First-principles data

Experiment gives TiAl (L1_0, P4/mmm) a cohesive energy of 4.51 eV per atom. Experiment gives TiAl (γ, tetragonal, P4/mmm) a density of 3.84 g/cm³. We ran DFT (r2SCAN) on gamma-TiAl and found that its density is 3.86 g/cm³, its energy above competing phases is -21 meV/atom, its cohesive energy is 4.58 eV/atom and its states at Fermi level is 0.75 per eV per atom.